- Co4Rh (I4/m): HSE06 calculated band gap 0.00 eV